Computed values

With r2SCAN+rVV10, we obtain for Sc$_2$RuZn (P4/mmm, No. 123) a mass per unit volume of 6.16 g/cm^3, a cohesive energy of 4.76 eV/atom and a density of states at the Fermi level of 0.567 per eV per atom.

Calculations on Al3Si4Sb3 (Pm) with r2SCAN+rVV10 yield a mass per unit volume of 3.64 g/cm^3, a signed distance to the hull of all other phases (positive above) of 48 meV per atom, a cohesive energy of 3.98 eV/atom and a density of states at the Fermi level of 0.01 per eV per atom.

Calculations on Ag$_4$NiTe$_4$ (R-3, No. 148) with r2SCAN+rVV10 yield a mass per unit volume of 8.15 g/cm^3, a signed distance to the hull of all other phases (positive above) of 30 meV per atom, a cohesive energy of 3.17 eV/atom and a density of states at the Fermi level of 0.25 per eV per atom.

With r2SCAN+rVV10, we obtain for RhZn$_3$As$_3$ (Pca2$_1$, No. 29) a mass per unit volume of 7.00 g/cm^3, a signed distance to the hull of all other phases (positive above) of 183 meV per atom, a cohesive energy of 3.03 eV/atom and a density of states at the Fermi level of 0.18 per eV per atom.

With r2SCAN+rVV10, we obtain for Ti$_3$Cu$_3$Sb$_4$ (P4/mmm, No. 123) a mass per unit volume of 7.40 g/cm^3, a signed distance to the hull of all other phases (positive above) of 304 meV per atom, a cohesive energy of 3.90 eV/atom and a density of states at the Fermi level of 0.59 per eV per atom.

Calculations on cupric oxide (C2/c, No. 15) with r2SCAN+U yield a mass per unit volume of 6.81 g/cm^3. Experimentally, CuO (monoclinic, C2/c) has a density of 6.4 g/cm³ (298 K).

With r2SCAN meta-GGA, we obtain for SrMo2SnAs6 (P-1) a mass per unit volume of 6.42 g/cm^3, a signed distance to the hull of all other phases (positive above) of 255 meV per atom, a cohesive energy of 3.56 eV/atom and a density of states at the Fermi level of 0.50 per eV per atom.

Calculations on SrNiIn2O5 (C2/m) with r2SCAN+U yield a mass per unit volume of 6.72 g/cm^3.

Calculations on Sr$_3$IrO$_5$ (Pcca, No. 54) with r2SCAN meta-GGA yield a mass per unit volume of 6.69 g/cm^3, a signed distance to the hull of all other phases (positive above) of 29 meV per atom and a cohesive energy of 5.32 eV/atom.

Calculations on ZrRu$_2$O$_6$ (P2$_1$/c, No. 14) with r2SCAN meta-GGA yield a mass per unit volume of 6.56 g/cm^3, a signed distance to the hull of all other phases (positive above) of 51 meV per atom, a cohesive energy of 5.92 eV/atom and a density of states at the Fermi level of 0.26 per eV per atom.

With r2SCAN+rVV10, we obtain for P2O2Te (Pna21) a mass per unit volume of 3.62 g/cm^3, a signed distance to the hull of all other phases (positive above) of 96 meV per atom and a cohesive energy of 4.17 eV/atom.

Calculations on Cu$_2$Be$_7$O$_9$ (P-4b2, No. 117) with r2SCAN+U yield a mass per unit volume of 4.15 g/cm^3 and a signed distance to the hull of all other phases (positive above) of 48 meV per atom.